Computed values

## Ge2Se5 (I41cd)
r2SCAN+rVV10 results
net magnetization: 0.00 μB per atom

## Y5B (P21/c)
r²SCAN results
atomic volume: 28.7 Å³ per atom

## ScFeZn7O10 (R3m)
r2SCAN+U results
maximum local moment m_max: 3.77 μB
magnetization: 0.00 T
energy of the lowest non-ferromagnetic order relative to the ferromagnetic state: -238 meV per magnetic atom

## Zn3WO5 (P-62c)
r²SCAN results
atomic volume: 13.0 Å³ per atom